First-principles data

Within rev-vdW-DF2, an ordered monolayer of the carboxylic acid C12H25NO2 (R-COOH → RCOO* + ½ H2, R = 11-aminoundecyl) on bare Pt(111) surface (Γ = 5 molecules nm⁻², 1/cell) (remark: not checked against measurements) is found to have a reaction energy per molecule relative to the uncoated surface and gas-phase molecules (negative = favorable) of -1.18 eV, an areal reaction energy ΔE/A (uncoated surface and gas as reference, ΔE < 0 favorable) of -5.9 eV/nm² and a substrate work function before coating of 5.98 eV.
Within r2SCAN molecular dynamics, a recoiling Al atom in Al2O3 (corundum structure, bonded to 6 O, 190-atom cell at 0 K, kicked about 3° off [0001], 46° from pointing at a bonded neighbour, on a line that passes 0.1 Å from the Al atom 2.6 Å ahead) (remark: not checked against measurements) is found to have a stored energy of the relaxed damage for a recoil energy of 39.1 eV of 2.30 eV.
the gas-phase dissociative ionization e⁻ + ScCl2(NHtBu) → ScCl(NHtBu) + Cl⁺ + 2 e⁻ was studied in PBE0-D3(BJ)//ωB97X-D3(BJ) (remark: not checked against measurements), where its thermochemical reaction threshold ΔE(0 K) equals 18.26 eV.
an O vacancy with added 2 F near the interface of amorphous HfO2 on amorphous In2O3 (6.5 Å into the amorphous In2O3 from interface 1) was studied in HSE06 (remark: one site in one model; a lower structure may be missing; its depth differs with its charge; not checked against measurements), where its F binding energy, positive when bound, referenced to 2 separate F_i 5.8 Å into a-In2O3, EF at the VBM of a-In2O3 equals 3.11 eV and its dissociation energy into 2 separate interstitial F atoms 5.8 Å into amorphous In2O3 (positive if bound), Fermi level at midgap in amorphous In2O3 equals 2.10 eV.
SiCl4 adsorbed on Si-terminated Mo3Si(110) precovered with 7.4 Br per nm² (1.35 nm² cell) was studied in rev-vdW-DF2, where its intra-adsorbate Cl–Si bond length equals 2.04 Å.
Within HSE06 + transition-state theory with r2SCAN prefactors, interstitial H in amorphous In-W oxide (In:W = 5:1) (165-atom sample no. 4) (remark: a learned potential made the glass; the activation energy is too high, to judge by measurements on In-Ga-Zn oxides) is found to have a log10 D (cm²/s) at 100 °C, q = +1 of -19.1, a log10 D (cm²/s) at 200 °C, q = +1 of -15.4, a log10 D (cm²/s) at 300 °C, q = +1 of -13.0 and a log10 D (cm²/s) at 400 °C, q = +1 of -11.3.
Within LAK on r2SCAN geometries, a Zn atom (bonded to 5 O; 2.54 Å from the defect) at interstitial H (charge +1; as a hydroxyl; nearest metals Ga at 2.2 Å, Zn at 2.4 Å, Zn at 2.4 Å, Zn at 2.5 Å and In at 2.7 Å) in amorphous InGaZnO4 quenched at 3 K/ps (remark: such values missed their lab check; a learned potential made the glass) is found to have an electric quadrupole interaction constant C_Q(⁶⁷Zn) of -11.1 MHz.
An F atom (bonded to Mo, and to Hf of the surface; accepting an H bond from O; F-Mo 2.01 Å, F-surface Hf 2.40 Å) of intact adsorbed MoF6 on hydroxylated m-HfO2(-111) with 2.3 terminal OH, 2.3 bridging OH and 2.3 H2O per nm² (0.76 nm⁻² coverage) was studied in HSE06 ΔSCF on r2SCAN+rVV10 geometries (remark: not checked against measurements; a bond of the surface opens), where its EB(F 1s) − EB(F 1s, F bonded to Mo in MoF6 gas) equals -3.13 eV.
Within HSE06 on r2SCAN geometries, an O atom (bonded to 1 In and 2 Ga at 1.82 to 2.14 Å) (the lower in coupling of 2 such) in amorphous In-Ga mixed oxide with a molar In-to-Ga ratio of 1:5 (no defects, quench #6) (remark: such values missed their lab check; a learned potential made the glass) is found to have a C_Q (e²qQ/h) of ¹⁷O of 5.45 MHz.
Within r2SCAN, O diffusion along the Σ11 (113)[1-10] symmetric tilt grain boundary in bcc Mo (remark: this method missed its lab check) is found to have an activation energy for diffusion along [1-10] (including any defect formation energy) of 0.66 eV and an activation energy for diffusion along [33-2] (including any defect formation energy) of 2.78 eV.
iPrOH adsorbed on bare rutile TiO2(110) (molecular adsorption, coverage 0.87 nm⁻²) was studied in r2SCAN+rVV10, where its net charge of the adsorbed species by Bader partitioning equals 0.09 e and its change in vacuum level on adsorption equals -0.90 eV.
gaseous SiF3(hmds)⁻ (doublet, anion of: (bis(trimethylsilyl)amino)trifluorosilane) was studied in ωB97X-D3(BJ) (remark: the ion is at best metastable), where its shortest centre–ligand Si–F bond distance equals 1.654 Å, its max. central atom-ligand distance d(Si-F) equals 1.713 Å, its Si(center)–N(ligand) distance equals 1.788 Å, its smallest F-Si-F angle (at the central atom) equals 92 degrees, its largest F-Si-F angle (at the central atom) equals 164 degrees and its smallest F-Si-N angle (at the central atom) equals 96 degrees.